| formula | space group | method | result |
|---|---|---|---|
| Ca3ScSn12 | P4/mmm | r2SCAN | Ca 3d partial density of states at the Fermi level per eV per Ca atom 0.20; Sc 3d partial density of states at the Fermi level per eV per Sc atom 0.65; Sn 5s partial density of states at the Fermi level per eV per Sn atom 0.044; Sn 5p partial density of states at the Fermi level per eV per Sn atom 0.26 |
| Pu2O2Cl5 | Cmmm | r2SCAN+U | Pu 6d PDOS per atom integrated over occupied states 1.5; Pu 6d-band center vs. EF (occupied states) -3.22 eV; Pu 5f PDOS per atom integrated over occupied states 4.7; Pu 5f-band center vs. EF (occupied states) -2.16 eV; O 2p PDOS per atom integrated over occupied states 4.4; O 2p-band center vs. EF (occupied states) -3.40 eV |
| PuSe2Cl4 | P-1 | r2SCAN+rVV10 | maximum ρλ over the transport axes 562 ×10⁻¹⁶ Ω m²; spin polarization P of the electric current -35 % |
| Cu5Au5Al2 | C2/m | r2SCAN | Drude plasma frequency 6.94 eV; rms band velocity at the Fermi level 9.65 ×10⁵ m/s; resistivity–mean free path product (ρλ) 10.1 ×10⁻¹⁶ Ω m²; minimum plasma frequency 6.82 eV; maximum plasma frequency 7.10 eV; ρλ product along the best axis 9.80 ×10⁻¹⁶ Ω m² |